[vdW-DF3-opt1] BaMg6AgAu3 [Amm2, #38] (remark: doubtful: it includes the strain energy of another functional's geometry): energy of mixing from BaMg6Ag4 and BaMg6Au4 in the P-6m2 structure = -6.079 meV/atom
[vdW-DF3-opt1] BaMg6Ag2Au2 [Amm2, #38] (remark: doubtful: it includes the strain energy of another functional's geometry): energy of mixing from BaMg6Ag4 and BaMg6Au4 in the P-6m2 structure = -10.89 meV/atom